Simulation summary

the Ca-Cu compound Ca4Cu (space group Pm-3m) was studied in DFT (PBEsol), where its direction-averaged Drude plasma frequency equals 3.342 eV, its orientation-averaged ρλ product equals 20.64 10⁻¹⁶ Ω m², its Poisson's ratio νH in the Hill approximation equals 0.266, its isotropic aggregate VP equals 4.430 km s⁻¹, its transverse wave speed cT in a polycrystalline solid equals 2.500 km s⁻¹ and its Debye temperature (elastic) equals 252.1 K.